DFT results

compound; space group; case; theory; remark; effective mass of electrons [mₑ]; experimental value
tetragonal ordered Hf0.5Zr0.5O2; I-4m2; -; DFT (PBE); -; 0.64; -
trigonal CaSnPbCl6; P312; -1.2% equibiaxial strain in (0001); DFT (PBEsol); -; 0.57; -
monoclinic NaLi2F3; P2/m; +0.5% equibiaxial strain in (010); DFT (PBEsol); -; 0.72; -
orthorhombic InGaAlN3; Imm2; -; revPBE; doubtful; 0.26; -
trigonal HgTe (mercury telluride); P3221; -; DFT (PBEsol); -; 0.59; HgTe (phase not stated): electron mass = 0.03 m_e (weighted average over directions)
monoclinic SnGeSiS6; Cc; -; DFT (PBE); -; 0.57; -
monoclinic ordered Zr0.25Ti0.75O2; Cm; +1% equibiaxial strain in (010); DFT (PBEsol); -; 0.70; -
BaCaHf2O6; Fm-3m; -; DFT (PBE); -; 0.51; -
trigonal W3MoS4Se4; P3m1; -3% equibiaxial strain in (0001); DFT (PBEsol); -; 0.41; -
monoclinic Al6N5P; Cm; -; DFT (PBEsol); -; 0.28; -
B3 zinc oxide; -; +3% equibiaxial strain in (111); DFT (LDA); -; 0.11; unstrained ZnO (hexagonal, P63mc): electron mass = 0.27 m_e (300 K)
Mo3S5Te; -; 2D sheet, biaxial strain ε_∥ = +0.5%; GFN1-xTB (tight binding); -; 0.58; -
AlB5N6; Amm2; -; revPBE; -; 0.93; -
monoclinic AsB3O6; C2; [001] axis strained uniaxially by +3%; DFT (LDA); -; 1.34; -
LaTiNO2; Pmma; -; DFT (LDA); -; 0.48; -
monoclinic ordered Al1.5Ga0.5O3; Cm; -1.5% equibiaxial strain in (010); DFT (r2SCAN); -; 0.37; -
hexagonal ordered In0.5Ga0.5S; P-6m2; -1% equibiaxial strain in (0001); PBE+rVV10L; -; 0.17; -
orthorhombic ordered Sn0.25Ge0.75O2; Cmmm; [010] axis strained uniaxially by -1.2%; revPBE+D3(BJ); -; 0.20; -
orthorhombic SnSi2O6; C222; -1.5% equibiaxial strain in (100); DFT (PBE); -; 0.64; -
monoclinic HfSi5N8; Pm; -; GFN1-xTB (tight binding); doubtful; 6.02; -
ordered Hf0.75Ti0.25Se2; -; 2D sheet, uniaxial ΔL/L_0 = +1% along the in-plane direction orthogonal to a shortest lattice vector; DFT (PBE); doubtful: the gap is so narrow that the bands may be inverted; 0.44; -
rhombohedral NaBiS2 (sodium bismuth sulfide); R-3m; -; revPBE; -; 0.25; -
rhombohedral ordered In1.5Ga0.5O3; R3; +1.5% [11-20]/[0001] shear strain; DFT (LDA); -; 0.14; -
tetragonal YOI (yttrium oxyiodide); P4/nmm; in the BiOI lattice; PBE+D3(BJ); -; 1.77; -